PBE0-D3(BJ)//ωB97X-D3(BJ) run on the gas-phase dissociative electron attachment e⁻ + Cu(nacnac)(OH2) → Cu(OH2)⁻ (as loosely held pieces) + nacnac, nacnac: N,N'-dimethyl-2,4-pentanediiminato (remark: not checked against measurements) finished: thermochemical threshold energy at 0 K = 2.17 eV
r2SCAN+rVV10 run on pristine Si(100) in the p(2×2) asymmetric-dimer structure, band of the antisymmetric N-C stretch of CH3 bonded to N (mixed with the bend of CH bonded to two C and Hf; rock of CH3 bonded to N; the 3rd highest in wavenumber of 3 such; one mode per cell) at the reacting site after the step HfCp(NMe2)3 → Hf(C5H5)(NMe2)2* + NMe2*, 1.2 nm² cell (remark: not checked against measurements; the product may have lower forms) finished: infrared intensity (per cell, field normal to the surface) = 1.7 km/mol
HSE06 ΔSCF on r2SCAN+rVV10 geometries run on amorphous InGaZnO4 with 6.9 OH per nm², C atom (in a molecule with no bond to the surface; bonded to H, N and 2 C; one of 2 alike) of intact adsorbed SiH3(NiPr2), coverage 0.86 per nm² (remark: its lab check passed, but had no case like this; one small patch, and a learned potential made the glass; the surface is metastable, as it has a lower form) finished: core-level C 1s binding energy (from the vacuum level of the adsorbate-free surface, calibrated to one measured line) = 290.73 eV
DFT-HSE06 run on rhombohedral LaAlO3 in R-3c, interstitial Si (remark: r2SCAN misplaces the host's 4f levels; a lower state may be missing; a charge may not be stable; the host's gap may be too narrow; this method missed its lab check) finished: transition level above valence band (+2/+1) = 4.33 eV, transition level below conduction band (+2/+1) = 1.15 eV, transition level above valence band (+1/0) = 4.40 eV, transition level below conduction band (+1/0) = 1.08 eV